Calculated properties

When PbMg4S3Se2 (space group Imm2) is calculated with r2SCAN, the volume is 26.3 Å³/atom.
We ran PBEsol on Zn₅NiTi (space group No. 123) (under biaxial strain of +1.6% in the (001) plane) and found that its volume is 14.4 Å³/atom.
We ran PBEsol on Tl₂PtF₆ (space group No. 164) and found that its shear modulus (Hill average) is 9.65 GPa, its Young's modulus (Hill average) is 26.10 GPa, its elastic constant C11 is 50.30 GPa, its elastic constant C12 is 26.95 GPa and its elastic constant C13 is 20.73 GPa.
We ran r²SCAN+rVV10 on In2PdHg2Cl8 (space group C2/m) and found that its energy of formation is -0.88 eV/atom.